First-principles data

* Al4Bi2O9 [Pbam, #55], Pb atom occupying a Bi lattice site (Pb_{Bi}): HSE06 transition level above valence band (+1/0) 0.62 eV, transition level below conduction band (+1/0) 3.47 eV, transition level above valence band (0/-1) 1.08 eV, transition level below conduction band (0/-1) 3.02 eV
* LiN3Si2 [Cmc21, #36], Fe atom occupying a Li lattice site (Fe_{Li}): DD-RSH-CAM transition level above valence band (-1/-2) 7.60 eV, transition level below conduction band (-1/-2) 0.06 eV
* AlGa7O12 [P-1, #2], N atom occupying an O lattice site (N_{O}), crystallographic site 2i, (x, y, z) = (0.29, 0.06, 0.28): HSE06 transition level above valence band (+1/0) 1.10 eV, transition level below conduction band (+1/0) 3.28 eV, transition level above valence band (0/-1) 1.73 eV, transition level below conduction band (0/-1) 2.65 eV
* alpha-aluminum oxide, N–Cl complex (N_{O}–Cl_{O}): r2SCAN transition level above valence band (+2/+1) 0.18 eV, transition level above valence band (+1/0) 1.91 eV
* Ag3InAl2Se6 [I-4], Se vacancy, site 8g at 0.23 0.26 0.12: HSE06 transition level above valence band (+2/0) 0.55 eV, transition level below conduction band (+2/0) 1.26 eV, transition level above valence band (0/-1) 1.70 eV, transition level below conduction band (0/-1) 0.10 eV
* CdCu2S2SiTe2 [Fmm2, #42], F atom occupying a Te lattice site (F_{Te}): HSE06 (remark: further charges may be stable) transition level above valence band (+1/-1) 1.09 eV, transition level below conduction band (+1/-1) 0.08 eV
* orthorhombic perovskite praseodymium indate, N atom occupying an O lattice site (N_{O}), Wyckoff position 8d at (0.2, 0.56, 0.69): HSE06 (remark: 4f levels left out) transition level above valence band (0/-1) 1.82 eV, transition level below conduction band (0/-1) 2.38 eV
* AgCuSnTe4Zn [I-4, #82], Sr atom occupying an Ag lattice site (Sr_{Ag}): r2SCAN+rVV10 with HSE06 band edges transition level above valence band (+1/0) 0.43 eV, transition level below conduction band (+1/0) 0.01 eV
* Pb5O4(SO4) [P21/c], F on O's site, site 4e at 0.14 0.67 0.21: DD-RSH-CAM transition level above valence band (+1/-1) 3.65 eV, transition level below conduction band (+1/-1) 0.61 eV
* AlCuSSe [I212121, #24], vacant Cu site (Va_{Cu}): HSE06 transition level above valence band (0/-1) 0.15 eV, transition level below conduction band (0/-1) 2.47 eV
* monoclinic gallium sesquisulfide [Cc, #9], Mg atom occupying a Ga lattice site (Mg_{Ga}), crystallographic site 4a located at 0, 0.07, 0: HSE06 (remark: further charges may be stable) transition level above valence band (0/-1) 0.61 eV, transition level below conduction band (0/-1) 2.34 eV
* monoclinic zirconium dioxide [P21/c, #14], La–Ca complex (La_{Zr}–Ca_{Zr}): PBE0 (remark: the host may rearrange around Ca_Zr–La_Zr(-1)) transition level above valence band (-1/-3) 2.12 eV
* Al2Cu2SeTe3 [C2, #5], Cu-on-Al antisite (Cu_{Al}): HSE06 transition level above valence band (-1/-2) 0.78 eV, transition level below conduction band (-1/-2) 1.27 eV
* double perovskite Cl6Cs2ErNa, Na-on-Cs antisite (Na_{Cs}): r2SCAN+rVV10 with HSE06 band edges (remark: 4f levels left out) transition level above valence band (0/-1) 6.57 eV, transition level below conduction band (0/-1) 0.14 eV
* Cd2MgO4Zn [Imma, #74], N atom occupying an O lattice site (N_{O}), crystallographic site 8i, (x, y, z) = (0.23, 0.25, 0.49): DD-RSH-CAM transition level above valence band (+1/0) 1.27 eV, transition level below conduction band (+1/0) 1.63 eV, transition level above valence band (0/-1) 1.82 eV, transition level below conduction band (0/-1) 1.08 eV
* barium zirconium borate [R-3, #148], K atom occupying a Ba lattice site (K_{Ba}): r2SCAN with HSE06 band edges (remark: further charges may be stable) transition level above valence band (0/-1) 1.18 eV, transition level below conduction band (0/-1) 4.88 eV
* BaMg2P2 [P-3m1], interstitial Mg: r2SCAN+rVV10 with HSE06 band edges (remark: further charges may be stable) transition level above valence band (+2/+1) 1.68 eV, transition level below conduction band (+2/+1) 0.11 eV, transition level above valence band (+1/0) 1.76 eV, transition level below conduction band (+1/0) 0.03 eV
* Cu2GeHgS2Se2 [C2, #5], vacant Hg site (Va_{Hg}): r2SCAN with HSE06 band edges transition level above valence band (0/-1) 0.02 eV, transition level below conduction band (0/-1) 0.74 eV, transition level above valence band (-1/-2) 0.09 eV, transition level below conduction band (-1/-2) 0.67 eV
* Ba3As14 [P21/c], Se on As's site, site 4e at 0.39 0.56 0.82: HSE06 transition level above valence band (+1/0) 1.15 eV, transition level below conduction band (+1/0) 0.61 eV, transition level above valence band (0/-1) 1.39 eV, transition level below conduction band (0/-1) 0.37 eV
* praseodymium oxytelluride [I4/mmm, #139], Mg atom occupying a Pr lattice site (Mg_{Pr}): HSE06 (remark: further charges may be stable; 4f levels left out) transition level above valence band (0/-1) 0.25 eV, transition level below conduction band (0/-1) 2.12 eV
* AgI3O8 [Pnc2, #30], F atom occupying an O lattice site (F_{O}), Wyckoff site 4c, atomic coordinates 0.08, 0.25, 0.41: DD-RSH-CAM transition level above valence band (+1/-1) 3.14 eV, transition level below conduction band (+1/-1) 2.12 eV
* monoclinic zinc diarsenide, O atom occupying an As lattice site (O_{As}), atomic position 4e: 0.07, 0.74, 0.89: HSE06 transition level above valence band (+1/0) 0.21 eV, transition level below conduction band (+1/0) 0.70 eV, transition level above valence band (0/-1) 0.40 eV, transition level below conduction band (0/-1) 0.51 eV
* Ca2SiS4 [Pnma], interstitial H: r2SCAN with HSE06 band edges transition level above valence band (+1/-1) 2.32 eV, transition level below conduction band (+1/-1) 1.93 eV
* Ba2InSbSe5 [Cmc21, #36], Te atom occupying a Sb lattice site (Te_{Sb}): DD-RSH-CAM (remark: By its imaginary polar vibration the perfect crystal would distort at 0 K, and these numbers are for the undistorted form) transition level above valence band (+1/-1) 0.95 eV, transition level below conduction band (+1/-1) 0.76 eV
* HZO [Pc, #7], Si–La complex (Si_{Hf}–La_{Hf}), ordered alloy phase: HSE06 (remark: La_Hf–Si_Hf(-1) can rearrange into a lower defect; some electrons of La_Hf–Si_Hf(-3) may be the host's own) transition level above valence band (-1/-3) 5.24 eV, transition level below conduction band (-1/-3) 0.34 eV
* stannite Ag2CdS4Sn, Sb atom occupying a Sn lattice site (Sb_{Sn}): r2SCAN+rVV10 with HSE06 band edges transition level above valence band (+1/0) 0.94 eV, transition level below conduction band (+1/0) 0.37 eV
* Ca3N3V [Cmcm, #63], S atom occupying a N lattice site (S_{N}), Wyckoff position 8g (0.19, 0.62, 0.25): HSE06 transition level above valence band (+1/0) 1.01 eV, transition level below conduction band (+1/0) 0.88 eV
* wurtzite aluminum nitride [P63mc, #186], Ti–Hf complex (Ti_{Al}–Hf_{Al}): PBE0 (remark: at or just beyond a band edge in HSE06) transition level above valence band (-1/-2) 6.07 eV, transition level below conduction band (-1/-2) 0.25 eV
* rutile stannic oxide [P42/mnm, #136], K atom occupying a Sn lattice site (K_{Sn}): r2SCAN with HSE06 band edges (remark: further charges may be stable) transition level above valence band (-2/-3) 2.24 eV, transition level below conduction band (-2/-3) 0.60 eV
* AlCu2InS4 [I-42m, #121], N atom occupying a S lattice site (N_{S}): r2SCAN with HSE06 band edges (remark: further charges may be stable) transition level above valence band (0/-1) 0.67 eV, transition level below conduction band (0/-1) 1.09 eV
* Ba2Bi2Zn [Ibam, #72], Zn-on-Bi antisite (Zn_{Bi}): r2SCAN+rVV10 with HSE06 band edges transition level above valence band (+1/0) 0.26 eV, transition level below conduction band (+1/0) 0.29 eV, transition level above valence band (0/-1) 0.40 eV, transition level below conduction band (0/-1) 0.15 eV
* yttrium sesquiselenide [Fddd, #70], N atom occupying a Se lattice site (N_{Se}), Wyck. 32h, x/a = 0.12, y/b = 0.37, z/c = 0.21: HSE06 (remark: further charges may be stable) transition level above valence band (+1/-1) 0.12 eV, transition level below conduction band (+1/-1) 1.96 eV